Simulation summary

Formula, Space group, Case, Theory, Remark, Result
diamond cubic silicon, "Fd-3m, #227", "C–vacancy pair (VSi–CSi), charge -1, spin 1/2, about Cs symmetry, nucleus: Si with 3 Si at 2.37 to 2.49 Å, 3.66 Å from the atom with the most spin, mean of 2 alike", r2SCAN on HSE06 geometries, -, ∫(ρ↑ − ρ↓) dV over the atom's Voronoi cell 0.024 electrons
4H-silicon carbide, -, "Si-site Co (CoSi), 4H polytype, charge -2, spin 3/2, on the hexagonal site of Si, about C3v symmetry, nucleus: C with 4 Si at 1.87 to 1.90 Å, 4.77 Å from the atom with the most spin, mean of 9 alike", r2SCAN on HSE06 geometries, -, ∫(ρ↑ − ρ↓) dV over the atom's Voronoi cell 0.011 electrons
α-quartz silica, "P3221, #154", "Si-site vanadium, charge -1, spin 1, about C2 symmetry, nucleus: Si with 4 O at 1.58 to 1.63 Å, 3.16 Å from the atom with the most spin, mean of 2 alike, the higher in isotropic coupling's size of 2 such", r2SCAN on HSE06 geometries, -, ∫(ρ↑ − ρ↓) dV over the atom's Voronoi cell 0.005 electrons
baddeleyite-type hafnium oxide, -, "C-C pair (CO–CO), charge +1, spin 1/2, on the O site with 3 Hf at a mean 2.08 Å and the O site with 3 Hf at a mean 2.08 Å, about C1 symmetry, nucleus: Hf with 6 O at 2.04 to 2.25 Å and 1 C at 2.33 Å, 3.25 Å from the atom with the most spin", HSE06 hybrid DFT, -, ∫(ρ↑ − ρ↓) dV over the atom's Voronoi cell 0.052 electrons; PAW-sphere s spin population of the atom 0.002 electrons; atomic p spin population ρp (PAW sphere) 0.003 electrons; Nd↑ − Nd↓ in the atom's PAW sphere 0.046 electrons
β-Si3N4, P63/m, "Sb on Si's site, charge 0, spin 1/2, about Cs symmetry, nucleus: Si with 4 N at 1.67 to 1.74 Å, 3.07 Å from the atom with the most spin, mean of 2 alike", DD-PBE0 on HSE06 geometries, this charge is never the stable one, ∫(ρ↑ − ρ↓) dV over the atom's Voronoi cell 0.015 electrons